Simulation summary

According to DFT-PBEsol, a single Ru adatom at an A step (with a square microfacet) of Au(111) (remark: the same calculation in r2SCAN+rVV10 missed its lab check on metal adatoms; the adatom is metastable, as it's lower once it enters or rearranges the surface) has an Ead at the lower side of the step edge (isolated-atom reference, negative = stable) of -4.838 eV.